IrNiCo in Imm2 was studied in r²SCAN, where its magnetisation equals 1.10 T and its spin polarisation at Fermi level equals -30 %.

NaCa2OsO6 in P21/c was studied in r²SCAN, where its magnetisation equals 0.094 T and its spin polarisation at Fermi level equals 100 %.

CuCeOS in P4/nmm was studied in r²SCAN, where its magnetisation equals 0.18 T.

CaFeV(P2O7)2 in P1 was studied in r2SCAN+U, where its magnetisation equals 0.21 T.

Within r²SCAN, AuNiBa5 in C2/c is found to have a magnetisation of 0.022 T and a spin polarisation at Fermi level of -2 %.

Within r²SCAN, GdRuGa3 in Pm-3m is found to have a magnetisation of 0.31 T and a spin polarisation at Fermi level of 5 %.

Within r2SCAN+U, Pt2Mn2O7 in Fd-3m is found to have a magnetisation of 0.79 T and a spin polarisation at Fermi level of 100 %.

Within r²SCAN, ZrScS in P4/nmm is found to have a magnetisation of 0.067 T and a spin polarisation at Fermi level of -35 %.